Simulation summary

GeSiO4 (Pmn21), +1.6% biaxial strain in the (001) plane
functional: DFT (PBE)
orientationally averaged effective hole mass (harmonic average): 1.404 m0

Y₃Sc₂InN₆ (Cm), under biaxial strain of -2.25% in the (010) plane, other dimensions fixed
functional: DFT (PBEsol)
orientationally averaged effective hole mass (harmonic average): 0.558 m0
energy difference ΔE with respect to the unstrained lattice: 19.53 meV/atom
mean biaxial stress (tension positive): -11.04 GPa

SiO2 (P6422)
functional: r2SCAN+rVV10
remark: doubtful
orientationally averaged effective hole mass (harmonic average): 2.971 m0

Y₃Si₆N₁₁ (P4bm), under 3 GPa pressure
functional: r2SCAN meta-GGA
orientationally averaged effective hole mass (harmonic average): 1.532 m0

BiOI (Pnma)
functional: r2SCAN+rVV10
orientationally averaged effective hole mass (harmonic average): 0.786 m0

Sn₂SSe₃ (P-3m1)
functional: PBE+D3(BJ)
orientationally averaged effective hole mass (harmonic average): 0.654 m0

GaNbO₄ (I-4m2)
functional: DFT (PBEsol)
orientationally averaged effective hole mass (harmonic average): 1.211 m0
Hill shear modulus: 48.03 GPa
aggregate Young's modulus Y (VRH): 132.3 GPa
single-crystal elastic constant C11: 326.6 GPa
single-crystal elastic constant C12: 136.1 GPa

ZrGe₂SiO₈ (C2/m)
functional: r2SCAN meta-GGA
orientationally averaged effective hole mass (harmonic average): 1.629 m0

La2LuAlO6 (C2/m), +0.8% uniaxial strain along [001]
functional: DFT-LDA
orientationally averaged effective hole mass (harmonic average): 1.311 m0
energy difference ΔE with respect to the unstrained lattice: 0.616 meV/atom
uniaxial stress σ (positive in tension): 2.175 GPa

AlSb (F-43m)
functional: DFT (PBE)
orientationally averaged effective hole mass (harmonic average): 0.165 m0
observed: hole mass 0.4 m_e

ScAl₃O₆ (R32), R32 ordering, 50% unlike pairs
functional: DFT (PBEsol)
orientationally averaged effective hole mass (harmonic average): 1.166 m0
total-energy difference E − E(ordered R3): 33.33 meV/atom

K₃TaNb₂O₉ (Cm), (001) plane strained biaxially by +3%
functional: DFT (PBEsol)
remark: doubtful
orientationally averaged effective hole mass (harmonic average): 1.641 m0

Y₂O₃ (P2₁/m), under biaxial strain of +1.5% in the (010) plane, other dimensions fixed
functional: DFT (PBE)
orientationally averaged effective hole mass (harmonic average): 1.224 m0

ilmenite-type MnGeO₃ (R-3), under 20 GPa pressure
functional: DFT-LDA
remark: doubtful
orientationally averaged effective hole mass (harmonic average): 2.443 m0

Sc₂InAlN₄ (P2/m)
functional: DFT-LDA
remark: doubtful
orientationally averaged effective hole mass (harmonic average): 0.460 m0

SbAlO₃ (P4mm)
functional: r2SCAN meta-GGA
orientationally averaged effective hole mass (harmonic average): 0.447 m0

Zn₅STe₄ (R3m)
functional: DFT (PBEsol)
orientationally averaged effective hole mass (harmonic average): 0.194 m0

tetragonal PbTiO₃, uniaxial strain ∥ [110]: +3%, transverse dimensions constant
functional: GLLB-SC
orientationally averaged effective hole mass (harmonic average): 0.763 m0

Na₂BiNbO₆ (R3), same cell size and shape as Na₂TaNbO₆
functional: r2SCAN+rVV10
remark: doubtful
orientationally averaged effective hole mass (harmonic average): 8.355 m0

GaVO4 (I-4m2)
functional: DFT (PBE)
orientationally averaged effective hole mass (harmonic average): 5.601 m0

InSbSe3 (R3m)
functional: PBEsol+D3(BJ)
remark: doubtful: the gap is so narrow that the bands may be inverted
orientationally averaged effective hole mass (harmonic average): 0.284 m0

Mg₃ZnGe₂Si₂N₈ (P1)
functional: DFT (PBE)
orientationally averaged effective hole mass (harmonic average): 1.579 m0

ScFeCl6, sheet, +2% biaxial strain in its plane
functional: DFT (PBE)
remark: doubtful
orientationally averaged effective hole mass (harmonic average): 5.249 m0

GeSi₂O₆ (C222)
functional: DFT (PBEsol)
remark: doubtful
orientationally averaged effective hole mass (harmonic average): 3.040 m0